| formula | symmetry | system | method | remark | surface energy γ [J m⁻²] |
|---|---|---|---|---|---|
| hexagonal Ta₂Mn₃Si | #194 | (101̄0)-oriented surface, 12.5-Å-thick slab | DFT-HSE06 | doubtful: it includes the strain energy of another functional's geometry | 2.56 |